A Zn atom (neighbours O at 1.94, 1.95, 1.99 and 2.00 Å; nearest metal Zn at 2.78 Å; 6.76 Å from the defect) at an O vacancy holding one H (charge 0; as H on metal; the missing O was bonded to 2 In and 2 Zn; nearest metals Zn at 1.8 Å, Zn at 2.1 Å, In at 2.5 Å, In at 2.8 Å and In at 3.1 Å) in amorphous In-Zn-O with In:Zn = 2:1 was studied in r²SCAN (remark: not checked against measurements; a learned potential made the glass; it may ionize in a larger cell; the isotropic part lacks core polarization; this form is never the stable one in HSE06), where its isotropic ⁶⁷Zn hyperfine coupling constant equals 22.5 MHz, its ⁶⁷Zn hyperfine principal value (smallest in magnitude) equals 21.0 MHz, its ⁶⁷Zn hyperfine tensor eigenvalue of second-largest magnitude equals 21.5 MHz and its ⁶⁷Zn hyperfine principal value (largest in magnitude) equals 25.1 MHz.
The metal with the most spin at an O vacancy holding one H (charge 0; with one electron trapped on metals) in amorphous Ga-Zn-O with Ga:Zn = 1:5 was studied in r²SCAN (remark: not checked against measurements; a learned potential made the glass; the isotropic part lacks core polarization; such forms are almost never the stable ones; most sites may ionize in a larger cell), where its mean isotropic hyperfine constant a_iso for ⁶⁷Zn over 12 sites where that is Zn equals 398 MHz, its isotropic ⁶⁷Zn hyperfine coupling, lowest of 12 sites where that is Zn equals 308 MHz, its ⁶⁷Zn isotropic hfc, maximum among 12 sites occupied by Zn equals 640 MHz, its A_iso of ⁶⁷Zn, 1σ scatter over 12 sites where that is Zn equals 93 MHz, its isotropic ⁶⁷Zn hyperfine coupling (mean over the 3 sites where it's bonded to 2 O) equals 526 MHz and its isotropic ⁶⁷Zn hyperfine coupling (mean over the 9 sites where it's bonded to 3 O) equals 355 MHz.
Within LAK on r2SCAN geometries, a Zn atom (neighbours O at 1.93, 1.98, 1.98 and 2.11 Å; nearest metal Zn at 3.15 Å; 4.17 Å from the defect) at interstitial H (charge 0; as H on metal; nearest metals Zn at 1.8 Å, In at 2.2 Å, In at 2.8 Å, In at 3.0 Å and Zn at 3.1 Å) in amorphous In-Zn-O with In:Zn = 5:1 (remark: a learned potential made the glass; the structure isn't a minimum in HSE06; the isotropic part lacks core polarization; this form is never the stable one in HSE06) is found to have an isotropic ⁶⁷Zn hyperfine coupling constant of -13.9 MHz, a ⁶⁷Zn hyperfine principal value (smallest in magnitude) of -6.3 MHz, a ⁶⁷Zn hyperfine tensor eigenvalue of second-largest magnitude of -17.2 MHz and a ⁶⁷Zn hyperfine principal value (largest in magnitude) of -18.3 MHz.
Within HSE06 on r2SCAN geometries, a Zn atom (neighbours O at 1.89, 1.95, 1.97 and 2.00 Å; nearest metal Ga at 3.10 Å; 3.9 Å from the defect) at an O vacancy holding one H (charge 0; as H on metal; the missing O was bonded to 4 Zn; nearest metals Zn at 1.8 Å, Zn at 2.2 Å, Zn at 2.8 Å, Zn at 2.9 Å and In at 3.4 Å) in amorphous In-Ga-Zn oxide (In:Ga:Zn = 1:3:6) (remark: not checked against measurements; a learned potential made the glass; it may ionize in a larger cell; the isotropic part lacks core polarization; this form is never the stable one in HSE06) is found to have an isotropic ⁶⁷Zn hyperfine coupling constant of 14.8 MHz, a ⁶⁷Zn hyperfine principal value (smallest in magnitude) of 14.0 MHz, a ⁶⁷Zn hyperfine tensor eigenvalue of second-largest magnitude of 14.3 MHz and a ⁶⁷Zn hyperfine principal value (largest in magnitude) of 16.3 MHz.
Within LAK on r2SCAN geometries, a Zn atom (neighbours O at 1.92, 1.95 and 2.03 Å; nearest metal Ga at 2.56 Å; 2.07 Å from the defect) at an O vacancy with one H 3.7 Å away (charge 0; as H on metal; the missing O was bonded to 3 Ga; the metals nearest to the vacant site are Ga at 1.5 Å, Zn at 2.1 Å, Ga at 2.6 Å, Ga at 3.1 Å and In at 4.0 Å) in a-In–Ga–Zn–O with cation ratio In:Ga:Zn = 1:4:1 (remark: not checked against measurements; a learned potential made the glass; the isotropic part lacks core polarization; this form is never the stable one in HSE06) is found to have an isotropic ⁶⁷Zn hyperfine coupling constant of 250 MHz, a ⁶⁷Zn hyperfine principal value (smallest in magnitude) of 233 MHz, a ⁶⁷Zn hyperfine tensor eigenvalue of second-largest magnitude of 239 MHz and a ⁶⁷Zn hyperfine principal value (largest in magnitude) of 277 MHz.
Within r²SCAN, a Zn atom (neighbours O at 1.90, 1.92 and 1.93 Å; nearest metal Ga at 3.20 Å; 2.56 Å from the defect) at an O vacancy holding one H (charge 0; as H on metal; the missing O was bonded to 2 Ga and 2 Zn; nearest metals Zn at 1.8 Å, Ga at 2.1 Å, Zn at 2.6 Å, Ga at 2.8 Å and Zn at 3.1 Å) in amorphous Ga-Zn-O with Ga:Zn = 1:1 (remark: not checked against measurements; a learned potential made the glass; it may ionize in a larger cell; the isotropic part lacks core polarization; this form is never the stable one in HSE06) is found to have an isotropic ⁶⁷Zn hyperfine coupling constant of 90.9 MHz, a ⁶⁷Zn hyperfine principal value (smallest in magnitude) of 89.9 MHz, a ⁶⁷Zn hyperfine tensor eigenvalue of second-largest magnitude of 90.2 MHz and a ⁶⁷Zn hyperfine principal value (largest in magnitude) of 92.6 MHz.
Within LAK on r2SCAN geometries, a Zn atom (neighbours O at 1.89, 1.91 and 2.05 Å; H at 1.82 Å; nearest metal Zn at 3.17 Å; 1.82 Å from the defect) at an O vacancy with one H 2.7 Å away (charge 0; as H on metal; the missing O was bonded to 1 In, 1 Ga and 1 Zn; the metals nearest to the vacant site are In at 2.0 Å, Zn at 2.1 Å, Zn at 2.3 Å, Zn at 3.1 Å and In at 3.2 Å) in amorphous InGaZnO4 (remark: not checked against measurements; a learned potential made the glass; the structure isn't a minimum in HSE06; it may ionize in a larger cell; the isotropic part lacks core polarization; this form is never the stable one in HSE06) is found to have an isotropic ⁶⁷Zn hyperfine coupling constant of 8.9 MHz, a ⁶⁷Zn hyperfine principal value (smallest in magnitude) of 6.4 MHz, a ⁶⁷Zn hyperfine tensor eigenvalue of second-largest magnitude of 7.2 MHz and a ⁶⁷Zn hyperfine principal value (largest in magnitude) of 13.0 MHz.
A Zn atom (neighbours O at 1.89, 2.00, 2.02 and 2.03 Å; nearest metal Zn at 2.76 Å; 5.36 Å from the defect) at an O vacancy holding one H (charge 0; as H on metal; the missing O was bonded to 2 In and 2 Zn; nearest metals In at 1.9 Å, Zn at 2.2 Å, In at 2.3 Å, Zn at 2.3 Å and In at 3.3 Å) in a-In–Ga–Zn–O with cation ratio In:Ga:Zn = 4:2:3 was studied in r²SCAN (remark: not checked against measurements; a learned potential made the glass; the isotropic part lacks core polarization; this form is never the stable one in HSE06), where its isotropic ⁶⁷Zn hyperfine coupling constant equals 7.1 MHz, its ⁶⁷Zn hyperfine principal value (smallest in magnitude) equals 6.4 MHz, its ⁶⁷Zn hyperfine tensor eigenvalue of second-largest magnitude equals 6.8 MHz and its ⁶⁷Zn hyperfine principal value (largest in magnitude) equals 8.1 MHz.
A Zn atom (neighbours O at 1.88, 1.90 and 2.05 Å; nearest metal In at 2.90 Å; 1.92 Å from the defect) at an O vacancy with one H 3.5 Å away (charge 0; as H on metal; the missing O was bonded to 2 In, 1 Ga and 1 Zn; the metals nearest to the vacant site are Zn at 1.9 Å, In at 1.9 Å, Zn at 2.7 Å, In at 2.7 Å and In at 3.5 Å) in a-In–Ga–Zn–O with cation ratio In:Ga:Zn = 4:1:1 was studied in HSE06 on r2SCAN geometries (remark: not checked against measurements; a learned potential made the glass; it may ionize in a larger cell; the isotropic part lacks core polarization; this form is never the stable one in HSE06), where its isotropic ⁶⁷Zn hyperfine coupling constant equals 213 MHz, its ⁶⁷Zn hyperfine principal value (smallest in magnitude) equals 202 MHz, its ⁶⁷Zn hyperfine tensor eigenvalue of second-largest magnitude equals 205 MHz and its ⁶⁷Zn hyperfine principal value (largest in magnitude) equals 232 MHz.
Within LAK on r2SCAN geometries, a Zn atom (neighbours O at 2.01, 2.02, 2.03 and 2.07 Å; nearest metal Ga at 2.73 Å; 2.53 Å from the defect) at an O vacancy holding one H (charge 0; as H on metal; the missing O was bonded to 2 Ga and 1 Zn; nearest metals Ga at 1.7 Å, Ga at 1.9 Å, Zn at 2.6 Å, Ga at 3.0 Å and Ga at 3.2 Å) in amorphous In-Ga-Zn oxide (In:Ga:Zn = 1:2:1) (remark: not checked against measurements; a learned potential made the glass; it may ionize in a larger cell; the isotropic part lacks core polarization; this form is never the stable one in HSE06) is found to have an isotropic ⁶⁷Zn hyperfine coupling constant of 83.0 MHz, a ⁶⁷Zn hyperfine principal value (smallest in magnitude) of 75.0 MHz, a ⁶⁷Zn hyperfine tensor eigenvalue of second-largest magnitude of 79.0 MHz and a ⁶⁷Zn hyperfine principal value (largest in magnitude) of 94.0 MHz.
A Zn atom (neighbours O at 1.93, 1.96 and 2.03 Å; H at 1.75 Å; nearest metal Ga at 2.89 Å; 1.75 Å from the defect) at an O vacancy with one H 2.2 Å away (charge 0; as H on metal; the missing O was bonded to 2 In and 1 Ga; the metals nearest to the vacant site are In at 1.7 Å, Ga at 1.9 Å, In at 2.9 Å, Zn at 3.2 Å and In at 3.4 Å) in amorphous In-Ga-Zn oxide (In:Ga:Zn = 3:1:1) was studied in r²SCAN (remark: not checked against measurements; a learned potential made the glass; it may ionize in a larger cell; the isotropic part lacks core polarization; this form is never the stable one in HSE06), where its isotropic ⁶⁷Zn hyperfine coupling constant equals 52.4 MHz, its ⁶⁷Zn hyperfine principal value (smallest in magnitude) equals 47.4 MHz, its ⁶⁷Zn hyperfine tensor eigenvalue of second-largest magnitude equals 48.2 MHz and its ⁶⁷Zn hyperfine principal value (largest in magnitude) equals 61.6 MHz.
Within HSE06 on r2SCAN geometries, a Zn atom (neighbours O at 1.92, 1.97, 2.03, 2.10 and 2.37 Å; nearest metal Zn at 3.00 Å; 4.25 Å from the defect) at an O vacancy with two H 3.8 and 4.0 Å away (charge +1; as unbonded H and H on metal; the missing O was bonded to 3 Ga; the metals nearest to the vacant site are Ga at 1.7 Å, Ga at 2.1 Å, Ga at 2.5 Å, Ga at 3.0 Å and Ga at 3.4 Å) in amorphous Ga-Zn-O with Ga:Zn = 5:1 (remark: a learned potential made the glass; the isotropic part lacks core polarization; this form is never the stable one in HSE06) is found to have an isotropic ⁶⁷Zn hyperfine coupling constant of 4.7 MHz, a ⁶⁷Zn hyperfine principal value (smallest in magnitude) of 4.2 MHz, a ⁶⁷Zn hyperfine tensor eigenvalue of second-largest magnitude of 4.4 MHz and a ⁶⁷Zn hyperfine principal value (largest in magnitude) of 5.5 MHz.
A Zn atom (neighbours O at 1.88, 1.90 and 1.96 Å; nearest metal Zn at 2.58 Å; 2.14 Å from the defect) with the most spin in its sphere at an O vacancy holding one H (charge 0; as H on metal; the missing O was bonded to 1 In and 3 Zn; nearest metals Zn at 1.6 Å, In at 2.1 Å, Zn at 2.1 Å, Zn at 2.1 Å and Zn at 3.1 Å) in amorphous In-Zn-O with In:Zn = 1:3 was studied in LAK on r2SCAN geometries (remark: not checked against measurements; a learned potential made the glass; it may ionize in a larger cell; the isotropic part lacks core polarization; this form is never the stable one in HSE06), where its isotropic ⁶⁷Zn hyperfine coupling constant equals 145 MHz, its ⁶⁷Zn hyperfine principal value (smallest in magnitude) equals 133 MHz, its ⁶⁷Zn hyperfine tensor eigenvalue of second-largest magnitude equals 136 MHz and its ⁶⁷Zn hyperfine principal value (largest in magnitude) equals 166 MHz.